H/Si(100)-(2×1) with one H at each end of every dimer, reaction Si-H* + GaMe3 → Si-Me* + GaHMe2 (ligand's swap with surface hydrogen), in-plane supercell area of 1.18 nm² by transition-state theory on r²SCAN+rVV10 (remark: not checked against measurements) → log10 of the rate constant of crossing the barrier in s⁻¹ (from the adsorbed state, 300 °C) 1.4, log10 of the rate constant of crossing the barrier in s⁻¹ (from the adsorbed state, 400 °C) 2.8